Task: estimate the HSE06 on r2SCAN geometries result for an O atom (bonded to 3 In at 2.04 to 2.19 Å) in underdense amorphous InGaZnO₄ of density 5.53 g/cm³ (defect-free, quenched sample 3) (remark: such values missed their lab check; a learned potential made the glass).
Answer: quadrupole coupling C_Q of ¹⁷O 5.20 MHz